Computed values

rev-vdW-DF2//r2SCAN+rVV10 gives the reaction O-Mg(C5H5)* + O3 → O-Mg(C5H5O3)* (oxidant's insertion; following O-H* + MgCp2 → O-Mg(C5H5)* + CpH; the grafted Mg is bonded to one O and one OH of the surface) on α-cristobalite SiO2(101) terminated by 4.9 non-geminal single silanol groups per nm² (1.63 nm² cell) (remark: not checked against measurements; a barrierless path may exist; a higher saddle may lie on the way; a spin crossing wasn't calculated; one determinant describes ozone poorly; other bonds change too; the saddle covers only part of the step; the saddle may be that of another motion) an activation barrier (from the start of the path) of 0.00 eV and a transition-state energy (relative to the separated reactants) of -2.04 eV.